First-principles data

Task: estimate the r2SCAN result for the recoil ejection of GeH2 from the surface of HF-modified H:Si0.5Ge0.5(100)-(2×1) (1.6 added HF/nm², originally one H per dimer atom) (kick along the outward normal to the group GeH2 as a whole, which has 1 Ge-Ge and 1 Ge-Si bonds to the surface and whose Ge lies 1.34 Å below the highest atom, 1.22 nm² cell at 0 K) (remark: Bader's method divides the host's own bonds unreliably).
Answer: atoms-in-molecules (AIM) charge on the kicked Ge before the impulse 0.47 e, mean Bader charge ⟨q_Ge⟩ of its bonding partners before the recoil -0.12 e and mean Bader charge ⟨q_Si⟩ of its bonding partners before the recoil 0.09 e